First-principles data

r2SCAN+rVV10 gives Y4SnSb2Se in P2/m an average interband contribution to Im(ε) in the 800–2500 nm range of 15.

r2SCAN predicts that hexagonal Hf6NbBi2 in P-62m, No. 189 has an average interband contribution to Im(ε) in the 800–2500 nm range of 40.